Within GFN1-xTB (tight binding), tetragonal B5N4P [I-4m2] (remark: without LO-TO splitting) is found to have a top zone-centre optical mode of 1088 1/cm. Within HSE06, cubic CoPtGe [F-43m] (lattice parameters set to RhPtGe values) (remark: without LO-TO splitting) is found to have a top zone-centre optical mode of 232 1/cm.